Within PBE, Ca1 Sn1 (Cmcm) is found to have a longest Ca bond length in the first coordination shell of 3.806 angstrom.
Within PBE, vaterite calcium carbonate (Ama2 model) (ε$_{biax}$ = -1% in the (001) plane) is found to have a longest Ca bond length in the first coordination shell of 2.430 angstrom and a lattice strain Δd/d$_{0}$ of the (001) planes of 1.082 %.
Within PBEsol, Ca5 Cd1 O6 (Cm) (uniaxial [100] strain of +0.75%) is found to have a longest Ca bond length in the first coordination shell of 2.407 angstrom and a mean transverse normal strain of -0.226 %.
Within r2SCAN, Ca1 P4 Pd4 Zr1 (C2/m) (ε$_{biax}$ = -0.5% in the (100) plane) is found to have a longest Ca bond length in the first coordination shell of 3.241 angstrom and a lattice strain Δd/d$_{0}$ of the (100) planes of 0.698 %.
Within PBEsol, Ca2 Sb1 Sn1 (Amm2) (ε$_{biax}$ = +0.8% in the (010) plane) is found to have a longest Ca bond length in the first coordination shell of 3.227 angstrom and a lattice strain Δd/d$_{0}$ of the (010) planes of -0.519 %.
ordered LiCaSb$_{0.5}$As$_{0.5}$ (Pmm2) was studied in PBE, where its longest Ca bond length in the first coordination shell equals 3.473 angstrom.
Ca1 F4 Mg1 (Cmmm) (uniaxial [100] strain of +1.2%) was studied in PBE, where its longest Ca bond length in the first coordination shell equals 2.285 angstrom and its mean transverse normal strain equals -0.284 %.
Within PBE, CrB-type calcium monosilicide (Cmcm) is found to have a longest Ca bond length in the first coordination shell of 3.902 angstrom.
Within PBEsol, Ca2 In1 (Pnma) (ε$_{biax}$ = +1% in the (001) plane) is found to have a longest Ca bond length in the first coordination shell of 3.951 angstrom and a lattice strain Δd/d$_{0}$ of the (001) planes of -0.595 %.
Within PBEsol, calcium magnesium silicide (Pnma) (ε$_{biax}$ = -1.5% in the (001) plane) is found to have a longest Ca bond length in the first coordination shell of 3.413 angstrom and a lattice strain Δd/d$_{0}$ of the (001) planes of 0.975 %.
Within LDA, Ca1 Ce1 Cu1 O4 (Aem2) (ε$_{biax}$ = +0.5% in the (001) plane) is found to have a longest Ca bond length in the first coordination shell of 2.653 angstrom and a lattice strain Δd/d$_{0}$ of the (001) planes of -0.459 %.
Ca3SiO (Imma) (+1% biaxial strain in the (001) plane) was studied in PBE, where its longest Ca bond length in the first coordination shell equals 2.403 angstrom and its lattice strain Δd/d$_{0}$ of the (001) planes equals -0.482 %.